Computed values

[LAK with a full core hole on r2SCAN geometries] low-density a-InGaZnO4 model with ρ = 5.24 g·cm⁻³, O atom (of a hydroxyl; neighbours Zn at 1.97 Å (which has 4 O), Zn at 2.17 Å (4 O), In at 2.20 Å (5 O); H at 0.970 Å; 0.97 Å from the defect) at interstitial H (charge +1; as a hydroxyl; nearest metals Zn at 2.4 Å, In at 2.6 Å, Zn at 2.6 Å, Zn at 2.8 Å and In at 2.9 Å) (remark: such values missed their lab check; a learned potential made the glass): O K-edge absorption onset shift relative to the same atom without the defect = 2.34 eV, change in oxygen K-edge X-ray absorption centroid energy from that of the same atom without the defect = 0.56 eV